Ge₄Mo₃N₉ (Pm) by r2SCAN, for the best-conducting or the mean polarisation (remark: above a zero of ε1 at 0.79 eV that is too damped to count) → Epl of the lowest plasmon mode (best-conducting or average polarization) 10.59 eV
LiYS₂ (R3̄m) by r2SCAN meta-GGA → theoretical smallest direct band-gap energy Eg,dir 3.40 eV
LiAgF₄ (C2/c) by r2SCAN meta-GGA → rigidity modulus 22 GPa, Young's modulus 56 GPa
Hg₂As₃P (P2₁), (102̄) surface by r2SCAN meta-GGA → surface energy 0.26 J m⁻²
ReGaSi (P4/nmm) by r2SCAN meta-GGA → volume per atom 13.6 Å³ per atom
Mo₅Si₂N₄Te₆S₂ (P3), (0001) surface by r2SCAN meta-GGA → surface energy 0.03 J m⁻²
Ag₂Hg₃Ga₂S₂Cl₆ (P1̄) by HSEsol → theoretical E_gap 3.08 eV
NaSc5Ni4Bi4Te2 (P3m1) by r2SCAN meta-GGA → theoretical E_gap 0.13 eV
NdCr19O48 (R3), temperature: 300 by r2SCAN+U → Γ_4ph/Γ_total of heat-carrying phonons at 300 K (r2SCAN+U, BTE) 20.0 %, MFP above which phonons contribute half of κL at 300 K from the Boltzmann transport equation with r²SCAN+U 27.6 nm
Bi25FeO39 (P1) by HSE06, on the structure from r2SCAN+U, of the electrons alone, at long wavelengths → optical birefringence 0.013, index of refraction 2.348
CdIn (P6₃/mmc), (101̄0) surface by r2SCAN+rVV10 → surface energy 0.58 J m⁻²
CuHg₂GaTe₄ (I4̄) by r2SCAN+rVV10 → volume per atom 30.5 Å³ per atom
Y₂Cu₃Zn₁₄ (R3̄m) by r2SCAN meta-GGA → magnetic moment per atom 0.00 μB/atom
MgCd₄S₅ (I4̄) by a fit to the RPA's screening (on r2SCAN's bands) → inverse screening length μ 1.22 Å⁻¹
SnGe₅Si₄ (I4̄) by HSE06 hybrid DFT → theoretical E_gap 1.08 eV
SeO₂ (P2₁2₁2₁), (102) surface by r2SCAN+rVV10 → surface energy 0.33 J m⁻²
BaLaScZrO₆ (R3) by r2SCAN meta-GGA → static dielectric constant 33.9
1T-PtS2 (P-3m1), gap: HSE06, wavelength: 1550, height: 310 by r2SCAN+rVV10 with the gap of HSE06, with independent particles → n_max at 1550 nm 4.03
Sc₂HfAu₆ (I4/mmm), (116) surface by GGA-PBEsol → E_vac − EF 3.74 eV
Cu₂FeInSe₄ (P4̄m2) by r2SCAN meta-GGA → magnetic moment per atom 0.00 μB/atom
In2PTe (P-3m1) by HSE06 hybrid DFT → theoretical smallest direct band-gap energy Eg,dir 1.19 eV, bandgap calculated with spin–orbit coupling (SOC) 1.13 eV
KNaNi₂O₄ (P1) by r2SCAN+U → rigidity modulus 20 GPa, Young's modulus 54 GPa
Ba₂WO₅ (Pnma) by Boltzmann equation in r2SCAN → Wigner coherence term as a fraction of the total lattice thermal conductivity at 300 K (r2SCAN, Boltzmann transport) 30.63 %, κL,max/κL,min (r2SCAN, 300 K) 2.2, r2SCAN phonon thermal conductivity κph in the direction of poorest heat conduction at 300 K 1.05 W/m·K, mean relative phonon linewidth at 300 K (r2SCAN) 4.2 %, direction-averaged lattice contribution to the thermal conductivity at 300 K from Boltzmann transport theory at the r2SCAN level 1.49 W/m·K
CaRe₆Si₄ (P6̄m2) by r2SCAN meta-GGA → B0 239 GPa